Computed values

ScZr3N5 (space group Cmcm) by r²SCAN => atomic volume 12.1 Å^3/atom
Mn2AlO2F3 (space group Cc) by r2SCAN+U => atomic volume 10.9 Å^3/atom
Li7Mg7AlP8 (space group F-43m) by r2SCANh => atomic volume 18.1 Å^3/atom
CaSc2Si2 (space group Pnma) by r²SCAN => atomic volume 22.9 Å^3/atom